{"formula": "α-hexacelsian (BaAl2Si2O8)", "xc": "MS2", "remark": "doubtful: it includes the strain energy of another functional's geometry", "E_f [eV per atom]": -3.0, "experimental value": "BaAl2Si2O8 (phase not stated): formation enthalpy = -4222.1 kJ/mol (298 K)"}
{"formula": "RbInZr2O6", "sg": "I-42m", "xc": "revTPSS", "remark": "doubtful: it includes the strain energy of another functional's geometry", "E_f [eV per atom]": -2.6}
{"formula": "Hf-Mo compound HfMo", "sg": "Cmmm", "xc": "MACE-MPA-0 (machine-learned potential)", "E_f [eV per atom]": 0.1}
{"formula": "CeLaFe2Pb2", "sg": "P4mm", "xc": "PET-OMat-S (machine-learned potential)", "E_f [eV per atom]": -0.1}
{"formula": "nickel manganese antimonide (NiMnSb)", "sg": "I-4m2", "xc": "MACE-MPA-0 (machine-learned potential)", "remark": "not the ground state", "E_f [eV per atom]": -0.2}
{"formula": "potassium lanthanum manganese oxide (KLaMn2O6)", "sg": "P4/mmm", "case": "FM state", "xc": "DFT-PBE", "remark": "doubtful: it includes the strain energy of another functional's geometry", "E_f [eV per atom]": -2.2}
{"formula": "tin hafnium selenide (SnHfSe4)", "sg": "Cmmm", "xc": "PET-OMAD-S (machine-learned potential)", "E_f [eV per atom]": -0.7}
{"formula": "InGaNAs", "sg": "Cm", "xc": "DFT-PBE", "E_f [eV per atom]": 0.1}
{"formula": "W-Mo-Al compound WMoAl10", "sg": "P312", "xc": "DFT-r2SCAN", "E_f [eV per atom]": -0.2}
{"formula": "AuGaSeTe", "sg": "I212121", "xc": "DFT (LDA)", "E_f [eV per atom]": -0.2}
{"formula": "magnesium antimonide (MgSb2)", "sg": "P2_1/m", "xc": "PET-MAD-S 1.6 (machine-learned potential)", "remark": "doubtful: it relaxed to a cell whose proportions differ from the given one's by over 8%", "E_f [eV per atom]": -0.1}
{"formula": "TaNbN2", "sg": "P3m1", "xc": "DFT (LDA)", "E_f [eV per atom]": -1.1}